According to r2SCAN+rVV10, a slab model of the orthorhombic Pbcn ZrO2 (111) surface (free-standing, 5 cation layers) (hkl in the 5.0 × 5.6 × 5.2 Å cell setting, 1 HF/48 Å² adsorbed on each face) (remark: not checked against measurements; the Pbcn crystal isn't quite a minimum; it may have no barrier to the lower form; sensitive to the arrangement of H; only metastable) has a mean bond length of fluorine with 2 cation neighbours on the face of lower vacuum level E_vac of 2.19 angstrom, an average QTAIM atomic charge of F coordinated to 2 cations at the surface with the lower vacuum level of -0.79 e, a mean bond length of oxygen with 2 cation neighbours on the face of lower vacuum level E_vac of 2.00 angstrom, an average QTAIM atomic charge of O coordinated to 2 cations at the surface with the lower vacuum level of -1.28 e, a mean bond length of oxygen with 3 cation neighbours on the face of lower vacuum level E_vac of 2.13 angstrom and an average QTAIM atomic charge of O coordinated to 3 cations at the surface with the lower vacuum level of -1.34 e.